ordered NaTa0.5Nb0.5O3 in Imm2 by mBEEF (remark: doubtful: it includes the strain energy of another functional's geometry) → formation energy -2.79 eV/atom
C26H16Se2 in P21/c by r²SCAN+D3(BJ)+SOC (remark: doubtful: it includes the strain energy of another functional's geometry) → formation energy 0.00 eV/atom